With r²SCAN, we obtain for a dilute Sr solute in Hf8C4N in R-3m a Hf-site substitutional solution enthalpy of Sr of 3.09 eV, a Hf-site substitutional solution enthalpy of Sr at solute saturation of 3.09 eV and a relaxation volume of Sr on the Hf site of 10.2 Å^3.